r2SCAN+rVV10 predicts that Rb2PaS3 in C2/m has a distance between the nearest protactinium and sulfur atoms of 2.78 Å and a distance between the nearest rubidium and sulfur atoms of 3.15 Å.
r2SCAN+rVV10 predicts that CsCuAmS3 in Cmcm has a distance between the nearest copper and sulfur atoms of 2.27 Å, a distance between the nearest americium and sulfur atoms of 2.69 Å and a distance between the nearest cesium and sulfur atoms of 3.48 Å.
r²SCAN predicts that RbCN5O3 in P2_1/c has a distance between the nearest nitrogen and oxygen atoms of 1.23 Å, a smallest nitrogen–nitrogen separation d_min of 1.31 Å, a distance between the nearest carbon and nitrogen atoms of 1.33 Å and a distance between the nearest rubidium and oxygen atoms of 2.95 Å.
r²SCAN predicts that LuCoSi in Pnma has a distance between the nearest cobalt and silicon atoms of 2.38 Å and a distance between the nearest lutetium and cobalt atoms of 2.80 Å.
r²SCAN gives BaBiOsO6 in P312 a distance between the nearest osmium and oxygen atoms of 1.90 Å, a distance between the nearest bismuth and oxygen atoms of 2.26 Å and a distance between the nearest barium and oxygen atoms of 2.70 Å.
r²SCAN predicts that ScMnSi in P4/nmm has a distance between the nearest manganese and silicon atoms of 2.51 Å and a distance between the nearest scandium and silicon atoms of 2.81 Å.
r²SCAN predicts that Nb6Mo5Ru in Immm has a distance between the nearest niobium and molybdenum atoms of 2.77 Å and a distance between the nearest niobium and ruthenium atoms of 2.78 Å.
r²SCAN gives Sc2Pt4ZnSi3 in P-4m2 a distance between the nearest platinum and silicon atoms of 2.28 Å, a distance between the nearest platinum and zinc atoms of 2.49 Å and a distance between the nearest scandium and platinum atoms of 3.01 Å.
r2SCAN+rVV10 predicts that K3GdP2S8 in P2_1 has a distance between the nearest phosphorus and sulfur atoms of 2.01 Å, a distance between the nearest gadolinium and sulfur atoms of 2.80 Å and a distance between the nearest potassium and sulfur atoms of 3.17 Å.
r²SCAN predicts that Ag7AlF12 in P-1 has a distance between the nearest aluminum and fluorine atoms of 1.81 Å and a distance between the nearest silver and fluorine atoms of 2.12 Å.
r²SCAN gives La5Ag in P4/mmm a distance between the nearest lanthanum and silver atoms of 3.30 Å and a smallest lanthanum–lanthanum separation d_min of 3.76 Å.
r²SCAN gives PdSi3P4 in I-42m a distance between the nearest silicon and phosphorus atoms of 2.25 Å and a distance between the nearest palladium and phosphorus atoms of 2.30 Å.
r2SCAN+rVV10 predicts that AgMgI3 in P-31m has a distance between the nearest silver and iodine atoms of 2.74 Å and a distance between the nearest magnesium and iodine atoms of 2.93 Å.
r2SCAN+U gives Mn7Fe(PO4)12 in P1 a distance between the nearest phosphorus and oxygen atoms of 1.51 Å, a distance between the nearest manganese and oxygen atoms of 1.85 Å and a distance between the nearest iron and oxygen atoms of 1.91 Å.
r²SCAN gives Cu6Ge in R-3m a smallest copper–copper separation d_min of 2.42 Å and a distance between the nearest copper and germanium atoms of 2.50 Å.
r2SCAN+rVV10 predicts that NaCmBr4 in P-1 has a minimum Cm–Br interatomic distance of 2.80 Å and a distance between the nearest sodium and bromine atoms of 2.90 Å.
r²SCAN predicts that LaPtGe in Imm2 has a distance between the nearest platinum and germanium atoms of 2.60 Å, a distance between the nearest lanthanum and platinum atoms of 3.09 Å and a distance between the nearest lanthanum and germanium atoms of 3.10 Å.
r2SCAN+rVV10 predicts that CmCl5 in P-1 has a smallest chlorine–chlorine separation d_min of 2.01 Å and a minimum Cm–Cl interatomic distance of 2.69 Å.
r2SCAN+U+rVV10 predicts that Hg2CoBr6 in C2/c has a distance between the nearest cobalt and bromine atoms of 2.41 Å and a distance between the nearest mercury and bromine atoms of 2.54 Å.
r2SCAN+U predicts that MgMn6(PO4)6 in P1 has a distance between the nearest phosphorus and oxygen atoms of 1.49 Å, a distance between the nearest manganese and oxygen atoms of 1.87 Å and a distance between the nearest magnesium and oxygen atoms of 1.95 Å.
r2SCAN+rVV10 predicts that RbTl2CdCl5 in Immm has a distance between the nearest cadmium and chlorine atoms of 2.52 Å, a distance between the nearest thallium and chlorine atoms of 3.13 Å and a distance between the nearest rubidium and chlorine atoms of 3.64 Å.
r²SCAN predicts that TiPdAg in I4mm has a distance between the nearest titanium and palladium atoms of 2.67 Å and a distance between the nearest palladium and silver atoms of 2.78 Å.
r²SCAN predicts that Ti3ZnN in Pm-3m has a distance between the nearest titanium and nitrogen atoms of 2.04 Å and a distance between the nearest titanium and zinc atoms of 2.89 Å.
r²SCAN predicts that CeTb3N4 in P2/c has a distance between the nearest cerium and nitrogen atoms of 2.47 Å and a distance between the nearest terbium and nitrogen atoms of 2.47 Å.